crystal  case  functional  remark  E − E_perovskite [meV per formula unit]
RbNbO3 (4H)  stress-free  LDA  not checked against measurements; the perovskite cell is probably only metastable; the 4H hexagonal cell's phonons weren't tested  322.6